With r2SCAN with HSE06 band edges, we obtain for a Ni$_{3}$Si contact to Si(001), with interfacial W (remark: this method failed its lab check) an E$_{c}$ − E$_{F}$ at the interface of 0.59 eV and an E$_{F}$ − E$_{v}$ at the interface of 0.53 eV.
Calculations on an orthorhombic HfTe$_{5}$(021) contact to orthorhombic Ge$_{2}$ON$_{2}$(100) with r2SCAN+rVV10 with HSE06 band edges (remark: this method failed a lab check: a barrier's change between two metals on one substrate) yield an E$_{c}$ − E$_{F}$ at the interface of 1.58 eV and an E$_{F}$ − E$_{v}$ at the interface of 2.88 eV.
With r2SCAN with HSE06 band edges, we obtain for a TaB$_{2}$ contact to ZnO(10$\bar{1}$0) (remark: this method failed its lab check) an E$_{c}$ − E$_{F}$ at the interface of -0.05 eV and an E$_{F}$ − E$_{v}$ at the interface of 2.55 eV.
With r2SCAN+rVV10 with HSE06 band edges, we obtain for P6/mmm LaCu2(10-11) on Fm-3m CrN(100) (remark: this method failed a lab check: a barrier's change between two metals on one substrate) an E$_{c}$ − E$_{F}$ at the interface of 0.51 eV and an E$_{F}$ − E$_{v}$ at the interface of 1.11 eV.
Calculations on an α-Ga(111) contact to orthorhombic BaGeO$_{3}$(001) with r2SCAN+rVV10 with HSE06 band edges (remark: this method failed a lab check: a barrier's change between two metals on one substrate) yield an E$_{c}$ − E$_{F}$ at the interface of 1.02 eV and an E$_{F}$ − E$_{v}$ at the interface of 4.49 eV.
With r2SCAN+rVV10 with HSE06 band edges, we obtain for a rhombohedral Ti$_{8}$C$_{5}$(0001) contact to hexagonal MoTe$_{2}$(0001) (remark: this method failed a lab check: a barrier's change between two metals on one substrate) an E$_{c}$ − E$_{F}$ at the interface of 0.43 eV and an E$_{F}$ − E$_{v}$ at the interface of 0.77 eV.
Calculations on P4/nmm ZrSiS(001) on Fm-3m CaS(100) with r2SCAN+rVV10 with HSE06 band edges (remark: this method failed a lab check: a barrier's change between two metals on one substrate) yield an E$_{c}$ − E$_{F}$ at the interface of 2.64 eV and an E$_{F}$ − E$_{v}$ at the interface of 0.76 eV.
Calculations on a tetragonal ZrSiS(001) contact to γ-Sr$_{2}$GeSe$_{4}$(100) with r2SCAN+rVV10 with HSE06 band edges (remark: this method failed a lab check: a barrier's change between two metals on one substrate) yield an E$_{c}$ − E$_{F}$ at the interface of 1.76 eV and an E$_{F}$ − E$_{v}$ at the interface of 0.88 eV.